First-principles data

[LDA] MnCuCdAl(110) [P4mm], 8.0 Å thin film: density of states within about 0.2 eV of the Fermi level = 0.573 states/eV per atom, spin polarisation near the Fermi level = -33.11 %, largest spin moment on one atom = 3.667 μB
[r²SCAN+SOC] HfTi₂N₃(10-10) [P-3m1], 7.9 Å thin film: density of states within about 0.2 eV of the Fermi level = 0.417 states/eV per atom
[GGA-PBE] WPdSi(001) [Pnma], 11.2 Å thin film: density of states within about 0.2 eV of the Fermi level = 0.544 states/eV per atom
[PW91] TiN(110), 8.9 Å thin film: density of states within about 0.2 eV of the Fermi level = 0.395 states/eV per atom
[r²SCAN] MoSi₂C₃(010) [Imm2], 4.8 Å thin film: density of states within about 0.2 eV of the Fermi level = 0.140 states/eV per atom
[LDA] Cu, (110)-oriented film, thickness ≈ 8 Å, Au substituted for the outermost Cu: density of states within about 0.2 eV of the Fermi level = 0.323 states/eV per atom
[revPBE+D3(BJ)] GaSe(10-10) [P6₃/mmc], 16.3 Å thin film: density of states within about 0.2 eV of the Fermi level = 0.296 states/eV per atom
[PBE+D3(BJ)] hexagonal close-packed Ag(0001), 21.1 Å thin film: density of states within about 0.2 eV of the Fermi level = 0.301 states/eV per atom
[WC] AuCuSn2 [Pnnm]: density of states within about 0.2 eV of the Fermi level = 0.310 states/eV per atom
[r²SCAN] Ni₂In₃ [P-3m1]: density of states within about 0.2 eV of the Fermi level = 0.309 states/eV per atom
[vdW-DF-cx] TiIrO₄(100) [Cmmm], 12.8 Å thin film: density of states within about 0.2 eV of the Fermi level = 0.460 states/eV per atom
[PW91] TiNbRu2 [P4/mmm], (110) surface, 4.3 Å film (remark: doubtful): density of states within about 0.2 eV of the Fermi level = 0.847 states/eV per atom
[GGA-PBE] SnMoS₄ [Pmmn], free-standing 2D crystal, 2-layer-thick film: density of states within about 0.2 eV of the Fermi level = 0.368 states/eV per atom
[GGA-PBEsol] FeGa(110) [Pm-3m], 10.2 Å thin film: density of states within about 0.2 eV of the Fermi level = 0.971 states/eV per atom, spin polarisation near the Fermi level = -46.26 %, largest spin moment on one atom = 1.935 μB
[GGA-PBE] TiVMnCo [P4mm], (110) surface, 8.3 Å film: density of states within about 0.2 eV of the Fermi level = 0.817 states/eV per atom, largest spin moment on one atom = 0.002 μB
[GGA-PBE] TiTaCAl(11-20) [R3m], 4.6 Å thin film: density of states within about 0.2 eV of the Fermi level = 0.602 states/eV per atom
[GGA-PBE] B27 TiSi(001), 9.9 Å thin film: density of states within about 0.2 eV of the Fermi level = 0.842 states/eV per atom
[revPBE] AuO2, (001) film, about 7 Å thick, with Cu for the outermost Au: density of states within about 0.2 eV of the Fermi level = 1.951 states/eV per atom
[GGA-PBE] BaPtSi₃(100) [I4mm], 4.4 Å thin film: density of states within about 0.2 eV of the Fermi level = 0.547 states/eV per atom
[optB88-vdW] orthorhombic WTe₂, free-standing 2D crystal, 1L: density of states within about 0.2 eV of the Fermi level = 0.163 states/eV per atom
[GGA-PBEsol] ordered Hf₀.₅Zr₀.₅Si, (100)-oriented film, ≈11-Å-thick layer with the outermost Zr substituted by Ti, indices in the ordered crystal's lattice basis: density of states within about 0.2 eV of the Fermi level = 0.574 states/eV per atom
[GGA-PBE] AuIn₂, (111)-oriented film, ≈11-Å-thick layer: density of states within about 0.2 eV of the Fermi level = 0.439 states/eV per atom
[GGA-PBE] Pt₂Si₃(0001) [P6₃/mmc], 18.0 Å thin film: density of states within about 0.2 eV of the Fermi level = 0.315 states/eV per atom
[GGA-PBEsol] NiAgIn₄(100) [I422], 10.2 Å thin film: density of states within about 0.2 eV of the Fermi level = 0.508 states/eV per atom